DFT results

ZrTaSeTe3 in P3m1, neutral Te-on-Se antisite, 24-atom cell; r2SCAN+D3(BJ); mean outward shift of the defect site's first shell of neighbours: 0.060 Å; largest shift of a host atom: 0.065 Å
triclinic CuC4NH3I in P-1, Ag_Cu, site fraction 1/4; LDA (remark: doubtful: it includes the strain energy of another functional's geometry); substitution energy: 0.17 eV
orthorhombic Pt3AuB4 (platinum gold boride) in C222; GGA-PBEsol; volume: 13.8 Å³ per atom
theta-Al2O3, V_O⁰ (site 1 of 3), periodic cell with 30 atoms; r²SCAN; theoretical widest gap near the Fermi level: 4.156 eV; theoretical gap between filled and empty levels: 4.156 eV; vs experiment: undoped Al2O3 (θ, C2/m): band gap = 7.4 eV
monoclinic Ba3SSe2 in C2/c, Se_i⁰, periodic cell with 36 atoms; PBE0; theoretical widest gap near the Fermi level: 3.569 eV; theoretical gap between filled and empty levels: 3.569 eV
monoclinic Mg3SeTe2 in Cc, (010) surface, thickness t = 6.7 Å; HSE; theoretical smallest direct gap: 3.141 eV
orthorhombic Ba2CaPd3O6 (barium calcium palladium oxide) in Fmmm, Bi_Pd (site 2 of 2), site fraction 1/6; LDA+U (remark: doubtful: the moment doesn't fit the electron count, so bands are partly filled on this k-mesh); net spin moment of the cell: 0.748 μB; largest spin moment on one atom: 0.254 μB
L12 Ni3Fe in Pm-3m; vdW-DF-cx; density of states within about 0.4 eV of the Fermi level: 0.873 states/eV per atom; spin polarisation near the Fermi level: -58.67 %; largest spin moment on one atom: 2.897 μB; vs experiment: ordered moment = 3 μB (for Fe, ordered alloy, approximate value, neutron scattering)
tetragonal SrCaIn2Al2Se8 in P422; PET-MAD-S 1.6+D3(BJ) (machine-learned potential); bulk modulus: 35 GPa
AlP3, (10-11) film, about 10 Å thick, with Ga for the outermost Al; HISS (remark: doubtful: this k-mesh is coarse for a metal); electron affinity: 4.40 eV
FeCu2Al4 in I4/mmm, (101) surface, 11.5 Å film; HSE; work function: 4.50 eV
trigonal CsRb2Na15As6 (cesium rubidium sodium arsenide) in P31m; HSE (remark: doubtful: it includes the strain energy of another functional's geometry); energy of mixing from RbNa5As2 and CsNa5As2 in the P3m1 structure: 1.983 meV/atom
tetragonal FeTi2Si2 (iron titanium silicide) in P4/mbm, (100) surface, thickness t = 6.0 Å; BEEF-vdW; theoretical band gap: 0.00 eV
monoclinic SnGeS2Se2 in Cm, sheet, 1L nanosheet; TM (remark: doubtful); electron affinity: 5.29 eV
monoclinic Al6PAs5 in C2, (100) surface, thickness t = 12.0 Å; HSE; theoretical smallest direct gap: 1.729 eV
tetragonal intermetallic SrPt2CuGa in I-4m2, (100) surface, thickness t = 4.2 Å; HISS; work function: 3.91 eV